DFT results

r2SCAN ΔSCF on r2SCAN+rVV10 geometries gives a surface Cu atom (bonded to H and 9 Cu, and to Si of the adsorbate; level with the adsorbate-free surface's top heavy atom; one of 2 alike) beside intact adsorbed SiH2(NEt2)2 on adsorbate-free Cu (111) facet (surface coverage 0.67 nm⁻²) (remark: its lab check passed, but had no case like this) a Cu 2p3/2 binding energy (referenced to the Fermi level, calibrated to one measured line) of 933.27 eV, a Cu 2p3/2 CLS relative to the substrate component of 0.46 eV, an initial-state contribution to the substrate-referenced copper 2p3/2 binding-energy shift of 0.62 eV and a core-hole screening contribution to the Cu 2p3/2 BE shift relative to the substrate signal of -0.16 eV.